Calculated properties

When the elementary step HCHO* + * → HCO* + H* on Rh(111) is calculated with harmonic transition-state theory on rev-vdW-DF2 (remark: this method missed its lab check on barriers), the log₁₀ of the forward rate constant k$_{f}$ (s⁻¹) at 200 °C is 13.0, the log₁₀ of the forward rate constant k$_{f}$ (s⁻¹) at 300 °C is 13.0, the log₁₀ of the forward rate constant k$_{f}$ (s⁻¹) at 400 °C is 13.1, the base-10 logarithm of the per-site reverse rate constant in s⁻¹ at 300 °C and unit coverages is 7.1 and the log10 γ at 300 °C, γ = reaction probability per gas-surface collision is 0.0.
We ran r2SCAN meta-GGA on an O atom (bonded to 3 In and 2 Zn; to 2 In and 2 Zn without the defect; 3.39 Å from the defect) at an O vacancy holding one H (charge +1; as H on metal; the missing O was bonded to 2 In and 1 Zn; nearest metals In at 2.0 Å, Zn at 2.1 Å, In at 2.2 Å, In at 3.1 Å and Zn at 3.7 Å) in amorphous In-Zn-O with In:Zn = 1:1 (remark: such values missed their lab check; a learned potential made the glass; the sign means little, as η is near 1) and found that its ¹⁷O quadrupole coupling constant (C_Q) is 1.28 MHz and its asymmetry parameter η of the electric field gradient tensor is 0.99.
When gaseous AsMe2 is calculated with PBE0-D3(BJ), the R(As-C), central atom-ligand is 1.963 angstrom, the intrinsic atomic orbital (IAO) charge of the central As atom is 0.34 e and the net Bader charge on the As center is 0.58 e.
We ran ωB97M-V//ωB97X-D3(BJ) on the gas-phase dissociative electron attachment e⁻ + AlH2(hmds) → AlH2 + hmds⁻ (hmds: bis(trimethylsilyl)amido) (remark: not checked against measurements) and found that its 0 K thermochemical limit for the reaction is 2.25 eV.
We ran r2SCAN ΔSCF on a F–Li defect pair (F$_\text{O}$–Li$_\text{Zn}$) in wurtzite ZnO in P6$_{3}$mc, no. 186 (charge 0, atom: F with 3 Zn at 2.11 to 2.14 Å and 1 Li at 2.12 Å, part of the defect) (remark: such values missed their lab check, which had only other elements) and found that its F 1s core-level binding energy shift relative to substitutional F on the O site in charge state +1 is -0.50 eV, its F 1s BE shift due to initial-state effects, relative to the F-on-O defect at q = +1 is -0.70 eV and its core-hole screening contribution to the F 1s binding-energy shift with respect to substitutional F_O with charge +1 is 0.20 eV.
When the band of the N-H stretch of NH bonded to Hf and N (one mode per cell) at the reacting site after the step O-HfCl3* + N2H4 → O-HfCl2(NHNH2)* + HCl (earlier: HfCl4 binds at O-H and loses Cl as HCl) on α-cristobalite SiO$_{2}$(101) surface with 4.9 single silanol groups per nm² (cell area 1.6 nm²) is calculated with r2SCAN+rVV10 (remark: not checked against measurements; the product may have lower forms), the out-of-plane IR intensity per cell is 2.3 km/mol.
When RuSi in Pm$\bar{3}$m, no. 221 (under uniaxial tension along [100], all other stress components relaxed) is calculated with r2SCAN meta-GGA, the transverse strain perpendicular to the loading direction and to [010] at 1% tensile strain is -0.2 %, the transverse strain perpendicular to the loading direction and to [010] at 2.5% tensile strain is -0.5 %, the transverse strain perpendicular to the loading direction and to [010] at 5% tensile strain is -1.0 % and the transverse strain perpendicular to the loading direction and to [010] at 7.5% tensile strain is -1.6 %.
We ran r2SCAN+rVV10 on a C atom (bonded to N and 3 C) of intact adsorbed tBuNH2 on amorphous Al$_{2}$O$_{3}$ surface at a coverage of 7.2 OH per nm² (adsorbate coverage of 0.90 per nm²) (remark: one small patch, and a learned potential made the glass; the surface is metastable, as it has a lower form) and found that its r(C-N) is 1.50 angstrom, its min. C-C bond distance is 1.52 angstrom, its longest C–C bond is 1.53 angstrom and its vertical position with respect to the top non-H surface atom prior to adsorption is 1.0 angstrom.
We ran PBE0-D3(BJ) on the gas-phase reaction Ag(mmp) → Ag + mmp (mmp: 1-methoxy-2-methyl-2-propoxo) and found that its shortest Ag-O bond length to the leaving ligand in the reactant is 2.066 angstrom, its maximum Ag-O distance to the leaving ligand in the reactant is 2.571 angstrom, its Σ(Wiberg-Mayer bond orders) to the leaving ligand is 0.62, its Bader charge of the leaving ligand in the reactant is -0.60 e and its D$_{e}$ (frozen fragment geometries) is 199 kJ mol⁻¹.
We ran binary-encounter-Bethe (BEB) theory on Hartree-Fock orbitals with an ωB97M-V threshold on gaseous Sc(NH2) (name: amidoscandium) (remark: not checked against measurements; its ionization threshold is unsure; Hartree-Fock's electronic state may differ from DFT's) and found that its 8 eV total electron ionisation (EI) cross-section is 1.04 Å², its 10 eV total electron ionisation (EI) cross-section is 2.05 Å², its 12 eV total electron ionisation (EI) cross-section is 2.99 Å², its 15 eV total electron ionisation (EI) cross-section is 4.14 Å², its 20 eV total electron ionisation (EI) cross-section is 5.60 Å² and its 30 eV total electron ionisation (EI) cross-section is 7.09 Å².
When the elementary step Al(C2H5)2* + RuCl4* → Al(C2H5)2Cl* + RuCl3* on Al-terminated RuAl(100) is calculated with r2SCAN+rVV10//rev-vdW-DF2 (remark: this method puts whole depositions too far uphill; a bond is so stretched that an adsorbate may be little more than its pieces), the reaction energy with each species adsorbed separately is -0.66 eV.
When the etch step (*N)2SiF2 + HF(g) + MeOH(g) → (*N)SiF3 + *NH + CH3OH(g) (HF breaking the Si-N back bond, with MeOH as the proton's relay; once the site has reacted with 1 HF; the site also has a dative bond to *NH2) on β-Si$_{3}$N$_{4}$(0001) with 6.0 × 10¹⁴ NH$_{2}$/cm² and 6.0 × 10¹⁴ NH/cm² (1.50 nm² surface cell) is calculated with transition-state theory on HSE06-D3(BJ)//r2SCAN+rVV10 (remark: r2SCAN+rVV10 missed its lab check on barriers; a lower adsorbed state, with the proton already passed, may exist; a lower path may exist), the log₁₀[k(25 °C)/s⁻¹] for reaction from the adsorbed complex is -9.3, the log₁₀[k(250 °C)/s⁻¹] for reaction from the adsorbed complex is -0.4 and the log₁₀[k(600 °C)/s⁻¹] for reaction from the adsorbed complex is 4.4.
We ran RPA+rSE@PBEsol//r2SCAN+rVV10 on HCl on hydroxylated monoclinic HfO$_{2}$($\bar{1}$11) with 2.3 terminal and 2.3 bridging OH per nm² (molecular adsorbate, areal density 0.76 nm⁻²) (remark: not checked against measurements; at best metastable, as a reacted form is lower in r2SCAN+rVV10) and found that its E$_{ads}$ (negative for stable adsorption) is -0.59 eV.
We ran transition-state theory with Eckart tunneling on r2SCAN-D4//ωB97X-D3(BJ) on the gas-phase reaction Zr(N(CH3)2)4 + Si(NH2)4 → Zr(NHSi(NH2)3)(N(CH3)2)3 + HN(CH3)2 (second reactant: a molecular model of an amino group; surface modeled: silicon nitride) (remark: not checked against measurements; another of the model's groups binds in the highest saddle, which may lie too low; overstated, as the saddle lies below the reactants) and found that its log10 rate constant (cm3 molecule-1 s-1, 100 °C, high-P limit) is -14.4, its log10 rate constant (cm3 molecule-1 s-1, 200 °C, high-P limit) is -14.8, its log10 rate constant (cm3 molecule-1 s-1, 300 °C, high-P limit) is -15.0 and its log10 rate constant (cm3 molecule-1 s-1, 400 °C, high-P limit) is -15.1.
When a cluster of 4 Rh atoms on the bare MgO(100) surface (unreacted adsorbed state) is calculated with rev-vdW-DF2 (remark: the same calculation in r2SCAN+rVV10 missed its lab check), the energy of the heaped or upright form less the flat-lying form is -0.72 eV.
We ran HSE06 on r2SCAN+rVV10 geometries on an antiparallel bilayer of boron phosphide on MoS2 in AbA Ba stacking (sites labeled bottom to top, uppercase for anions and lowercase for cations, strained to the same lattice parameter) (remark: not checked against measurements) and found that its calculated bandgap is 1.24 eV.